Computed values

Q: What does r2SCAN+rVV10 give for the etch step (*O)2(*S)SiF + H2O(g) → (*O)2SiF(OH) + *SH (H2O breaking the Si-S back bond; S in place of one of the site's O neighbours) on hydroxylated (101) face of α-cristobalite (SiO2) bearing 4.9 Q³ silanols per nm² (simulation cell of 1.63 nm²)?
A: The r(Si–O) (newly formed bond, product) is 1.64 Å and the r(S–H) (newly formed bond, product) is 1.34 Å.